Simulation summary

r²SCAN on HSE06 geometries gives the lanthanum-scandium pair (La_Zr–Sc_Zr) in monoclinic zirconia (P2₁/c, No. 14) (charge -1, spin 1/2, about C1 symmetry, nucleus: Sc with 7 O at 2.03 to 2.66 Å, part of the defect, 2.04 Å from the atom with the most spin) (remark: not checked against measurements; this charge is never the stable one) a ⁴⁵Sc quadrupolar coupling constant C_Q of 13.2 MHz.